Simulation summary

At the r²SCAN+rVV10 level, a ruthenium aluminide (100) [Pm-3m]/potassium chloride (100) [Fm-3m] stack shows a shortest distance across the interface of 2.55 Å and a potential step due to the interface dipole of 2.13 eV.